r2SCAN predicts that the Ba–H complex (Ba_{Hf}–H_{i}) in baddeleyite-type HfO2 (net spin moment: 1 μB for charge -2, 0 μB for charge -3) (remark: one charge is never the lowest (negative U); such barriers missed their lab check, and real ones can be far lower) has a classical activation energy for electron capture at charge -2, from the CC diagram of 0.12 eV and a Marcus barrier for electron capture in charge state -2 of 0.30 eV.
r²SCAN ΔSCF gives an O atom (neighbours In at 2.19 Å (which has 6 O), In at 2.20 Å (5 O), In at 2.25 Å (6 O), In at 2.30 Å (6 O); 2.02 Å from the defect) at an O vacancy (charge +2; the missing O was bonded to 2 In and 2 Ga; nearest metals Ga at 2.3 Å, Ga at 2.3 Å, In at 2.4 Å, In at 2.4 Å and In at 3.6 Å) in amorphous In-Ga oxide (In:Ga = 2:1) (remark: not checked against measurements; a learned potential made the glass; without the cell's charged background, about 0.2 eV higher per unit of positive charge) an O 1s binding energy relative to the average for oxygen in the defect-free film of -0.02 eV.